Calculated properties

## oxygen vacancy with incorporated sulfur near the interface between amorphous Al2O3 and the amorphous In3GaZn2O8 beneath it, in the amorphous In3GaZn2O8, 0.4 Å away from interface 1
DFT-HSE06 results
remark: one site in one model; the glass itself may hold the carrier; includes a wider rearrangement of the stack; this method missed its lab check
transition level above valence band of amorphous In3GaZn2O8 (+2/0): 2.03 eV